Calculated properties

Li5NBr2 (P4/mmm, tetragonal) by r2SCAN+rVV10 → CQ(⁷Li) 0.765 MHz